First-principles data

formula; functional; reaction energy of the hop [eV]
elementary silicon diffusion step along the O–Si⁴⁺–O linkage in model A of the Si(001)–SiO2 boundary (around site 16, Si–O–Si = 140° and 162°); HSE06 (VASP, on relaxed structures, arrangements: 3); 1.15
O diffusion through the O-Si⁴⁺-O unit at site 32 in a-SiO2 model B (∠Si-O-Si = 129° and 137°); r2SCAN (VASP, relaxed, arrangements: 3); 0.150
C diffusion via the O–Hf–NH path at the SiO2/Si(110) interface (Hf on the Si⁴⁺ site, NH on the O site, model A, around site 9, ∠Si–O–Si = 129° and 177°); PET-MAD (a learned potential); -3.75
Si migration along B–Si²⁺–O at the Si(110)/SiO2 interface (B substituting for Si⁰, model D, entry 25, d(Si–Si) = 2.35 Å, ∠Si–O–Si = 134°); r2SCAN (VASP, on a learned potential's structure, mesh: 2); 1.46
Si⁰–Si¹⁺–O diffusion pathway of As in the thick Si(001)/SiO2 interface model G (entry 26: Si–Si distance 2.33 Å, Si–O–Si angle 137°); HSE06 (CP2K, on relaxed structures, arrangements: 3, auxiliary basis: admm-tz2p); -0.760
Si²⁺–O–Si⁴⁺ diffusion path of P across bridge #29 (160° angle at O) at the model B Si(001)–SiO2 interface for the q = +1 charge state; HSE06 (VASP, on a learned potential's structure); 0.880
antimony diffusion via O-Si⁴⁺-O around site 105 (Si-O-Si bond angles of 144° and 167°) in amorphous SiO2 in the presence of an O vacancy; r2SCAN (CP2K, relaxed, mesh: 1, repeats: 2x2x1, spin orbit: False); 0.510
single Se hop via Si⁰-Si²⁺-O (Si(001)/SiO2 interface, model A, entry #30, r(Si-Si) = 2.39 Å, θ(Si-O-Si) = 141°); r2SCAN (VASP, relaxed, mesh: 1, repeats: 2x2x1, spin orbit: False); 0.850
bismuth diffusing across site 5 along the 132° Si³⁺-O-Si⁴⁺ bridge at the SiO2/Si(110) interface (model C); r2SCAN (CP2K, relaxed, force limit: 0.5, mesh: 1, spin orbit: False); 0.08
B hop along Si²⁺-O-Si³⁺ at Si(001)/SiO2 (interface model B, across site 19, ∠Si-O-Si = 148°, ε = -1.2%); HSE06 (VASP, on a learned potential's structure, mesh: 2); 0.500
N hopping along O-Si⁴⁺-O in amorphous SiO2, model A (around 77: Si-O-Si 137° and 126°); HSE06; -0.710
H hopping along Si⁰-Si²⁺-O at a Si(001)/SiO2 interface, model A (entry 20: Si-Si 2.36 Å, Si-O-Si 139°) with charge +1; HSE06 (VASP, on relaxed structures); -0.170
F hopping along Si³⁺-O-Si³⁺ at a Si(110)/SiO2 interface, model D (across 13: Si-O-Si 137°) with charge +1; HSE06 (VASP, on relaxed structures, arrangements: 3); 0.270
Ga hopping along Si⁰-Si²⁺-O at a Si(001)/SiO2 interface, model A (entry 32: Si-Si 2.36 Å, Si-O-Si 142°); HSE06 (VASP, on relaxed structures, cutoff ev: 600, hybrid on mesh: True, spin orbit: False); -1.75
S migration along Si²⁺–O–Si³⁺ at the Si(111)/SiO2 interface (model A, across site 12, Si–O–Si angle 135°); HSE06 (VASP, on relaxed structures, arrangements: 3); 0.240